Calculated properties

## Rh5Hf4Sc (P4/mmm)
OFR2 results
density of states within about 0.2 eV of the Fermi energy: 0.860 states/eV per atom

## Co2CrGe (Fm-3m)
DFT-HSE06 results
density of states within about 0.2 eV of the Fermi energy: 0.291 states/eV per atom
spin polarisation of the electronic states near the Fermi level: 66.53 %
maximum atom-resolved spin moment: 2.337 μ_B

## In5ZnMg4(110) surface (P4/mmm), thickness t = 4.5 Å
BEEF-vdW results
remark: doubtful
density of states within about 0.2 eV of the Fermi energy: 0.541 states/eV per atom

## Ti5CN4(110) surface (I4/mmm), thickness t = 6.3 Å
TM results
density of states within about 0.2 eV of the Fermi energy: 0.353 states/eV per atom

## TaNb2Si2 (P4/mbm), (100) surface, 13.4 Å film
MS-B86bl results
density of states within about 0.2 eV of the Fermi energy: 0.531 states/eV per atom

## Sn2CuSr, (001)-oriented film, thickness: approx. 9 Å
optPBE-vdW results
density of states within about 0.2 eV of the Fermi energy: 0.490 states/eV per atom

## ZnAgSc4(110) surface (P4/mmm), thickness t = 9.2 Å
v2-sregTM results
density of states within about 0.2 eV of the Fermi energy: 1.374 states/eV per atom

## ZrAg2In (P4mm), (110) surface, 6.8 Å film
DFT-PBEsol results
density of states within about 0.2 eV of the Fermi energy: 0.642 states/eV per atom

## Ge2Te3 (P-31m)
DFT (LDA) results
density of states within about 0.2 eV of the Fermi energy: 0.416 states/eV per atom

## CuAg2Au5(100) surface (I4/mmm), thickness t = 6.0 Å
HISS results
density of states within about 0.2 eV of the Fermi energy: 0.271 states/eV per atom

## RuCoGaGe (F-43m), (110) surface, 6.2 Å film
HSEsol results
density of states within about 0.2 eV of the Fermi energy: 0.431 states/eV per atom

## Y3Rh2Ag (P4/mmm), (101) surface, 9.7 Å film
DFT-r2SCAN results
density of states within about 0.2 eV of the Fermi energy: 0.772 states/eV per atom

## Sc6Cu5Zn (Cmmm), (010) surface, 13.7 Å film
SG4 results
density of states within about 0.2 eV of the Fermi energy: 0.844 states/eV per atom

## FeCo8Ni3 (P-31m), (10-10) surface, 3.7 Å film
DFT-PBEsol results
density of states within about 0.2 eV of the Fermi energy: 1.421 states/eV per atom
spin polarisation of the electronic states near the Fermi level: -71.17 %
maximum atom-resolved spin moment: 2.461 μ_B

## CaC12 (P6/mmm), two-dimensional structure, 1 ML
SCAN+rVV10 results
density of states within about 0.2 eV of the Fermi energy: 0.182 states/eV per atom

## RuTaZr, (110)-oriented film, ca. 11 Å thick, outermost ruthenium exchanged for iron
DFT-PBEsol results
density of states within about 0.2 eV of the Fermi energy: 0.889 states/eV per atom

## IrRh4 (I4/m), (110) surface, 4.2 Å film
DFT-HSE06 results
density of states within about 0.2 eV of the Fermi energy: 1.135 states/eV per atom

## MoTa2Ti6 (P-3)
r²SCAN-L results
density of states within about 0.2 eV of the Fermi energy: 1.012 states/eV per atom

## Ti4Nb3Pt2, (10-10) film, about 8 Å thick (on the ordered crystal's own axes), with Au for the outermost Pt
DFT-r2SCAN results
density of states within about 0.2 eV of the Fermi energy: 1.038 states/eV per atom

## IrAl3 (P63/mmc), (0001) surface, 7.7 Å film
DFT-PBEsol results
density of states within about 0.2 eV of the Fermi energy: 0.657 states/eV per atom

## Sn6Cu3Co(001) surface (P21/c), thickness t = 9.1 Å
DFT-PBEsol results
density of states within about 0.2 eV of the Fermi energy: 0.436 states/eV per atom

## Ca4In2O (I41/amd), (110) surface, 8.6 Å film
DFT-r2SCAN results
density of states within about 0.2 eV of the Fermi energy: 0.414 states/eV per atom

## Co5NbSc4(101) surface (P4/mmm), thickness t = 12.1 Å
r²SCAN+rVV10 results
density of states within about 0.2 eV of the Fermi energy: 0.513 states/eV per atom
spin polarisation of the electronic states near the Fermi level: 33.98 %
maximum atom-resolved spin moment: 1.974 μ_B

## Sc3GeTe2 (Fddd), (001) surface, 6.0 Å film
DFT (LDA) results
density of states within about 0.2 eV of the Fermi energy: 0.676 states/eV per atom